Simulation summary

When one Ru adatom at the triangular-microfaceted B step of the Co(0001) surface is calculated with RPBE, the distance to the nearest Co atom at the step's foot is 2.44 angstrom, the Bader atomic charge at the step foot is -0.19 e and the magnitude of the Hirshfeld spin moment at the step's foot is 1.85 μ_B.

We ran PBEsol on a single Mo adatom on one layer of pseudomorphic Co on Cu(100) (remark: the added element's arrangement is assumed) and found that its d_min(adatom–Co) at the saddle point of the lowest-energy hopping path is 2.08 angstrom, its vertical distance above the clean surface's outermost atom at the saddle of the minimum-barrier hop is 1.24 angstrom, its q_Bader(TS), lowest-barrier hop is 0.46 e and its adatom local spin magnetic moment, magnitude, by Hirshfeld analysis at the saddle of the minimum-barrier hop is 0.63 μ_B.

We ran PBEsol on one Al adatom on Al(111) with substitutional Co at x = 0.25 in the first atomic layer (remark: the adatom is partly embedded, or the surface buckles under it; the clean slab's structure differs between functionals; the added element's arrangement is assumed) and found that its shortest distance to an Co atom at the most stable adsorption site is 2.43 angstrom, its perpendicular height over the clean surface's highest atom, in the most favorable site is 0.34 angstrom, its Bader charge at the preferred adsorption site is 0.36 e and its absolute Hirshfeld spin moment of the adatom at its most stable site is 0.00 μ_B.

When a single Ru adatom on Mo(110) with Co in a quarter of its top layer is calculated with PBEsol (remark: the added element's arrangement is assumed), the shortest distance to an Co atom at the most stable adsorption site is 2.34 angstrom, the perpendicular height over the clean surface's highest atom, in the most favorable site is 1.47 angstrom, the Bader charge at the preferred adsorption site is -0.49 e and the absolute Hirshfeld spin moment of the adatom at its most stable site is 0.14 μ_B.

We ran PBEsol on one Co atom adsorbed on Ru(0001) containing 25 at.% Co in the topmost layer (remark: the added element's arrangement is assumed) and found that its shortest distance to an Co atom at the most stable adsorption site is 2.21 angstrom, its perpendicular height over the clean surface's highest atom, in the most favorable site is 1.55 angstrom, its Bader charge at the preferred adsorption site is 0.10 e and its absolute Hirshfeld spin moment of the adatom at its most stable site is 1.90 μ_B.

When a single Cu adatom on W(110) with Co in a quarter of its top layer is calculated with PBEsol (remark: the added element's arrangement is assumed), the shortest distance to an Co atom at the most stable adsorption site is 2.33 angstrom, the perpendicular height over the clean surface's highest atom, in the most favorable site is 1.57 angstrom, the Bader charge at the preferred adsorption site is -0.22 e and the absolute Hirshfeld spin moment of the adatom at its most stable site is 0.00 μ_B.